Computed values

Q: What does LDA give for ordered CaIn0.5Ga0.5As in P4mm (under 3 GPa)?
A: The DOS near EF (about ±0.2 eV) is 0.301 states/eV per atom.

Task: estimate the HSE06 result for MgSc2In in Fm-3m.
Answer: DOS near EF (about ±0.2 eV) 0.537 states/eV per atom and ⟨vF⟩ 3.976 10⁵ m/s

Q: What does HISS give for Nb2W3Ta in Cmm2?
A: The DOS near EF (about ±0.2 eV) is 0.627 states/eV per atom.

Q: What does mBEEF give for FeRuO3 in Amm2 (remark: not the ground state)?
A: The DOS near EF (about ±0.2 eV) is 0.333 states/eV per atom, the near-EF spin polarization is -77.12 % and the largest atomic spin magnetic moment is 3.999 Bohr magnetons.

Task: estimate the PBEsol result for SnCuPdHf in F-43m.
Answer: DOS near EF (about ±0.2 eV) 0.342 states/eV per atom, ⟨vF⟩ 6.852 10⁵ m/s, VRH shear modulus G 32.23 GPa, VRH Young's modulus 90.29 GPa, C11 165.8 GPa and C12 144.7 GPa

Task: estimate the BLYP result for AgPdSc in Cmcm (shear strain of +4.5% between the [010] and [100] directions).
Answer: DOS near EF (about ±0.2 eV) 0.534 states/eV per atom, E(ε) − E(0) 5.557 meV per atom and τ 2.117 GPa

Q: What does SG4 give for NiLaGe2 in R-3m?
A: The DOS near EF (about ±0.2 eV) is 0.365 states/eV per atom, the ⟨vF⟩ is 5.380 10⁵ m/s, the isotropically averaged Drude plasma energy is 3.913 eV, the ħω_p,ab is 3.948 eV, the Drude plasma energy ħω_p along the c axis is 3.841 eV and the ρ0λ averaged over transport directions is 19.03 10⁻¹⁶ Ω m².

Q: What does OFR2 give for IrTa in Pnma?
A: The DOS near EF (about ±0.2 eV) is 0.451 states/eV per atom.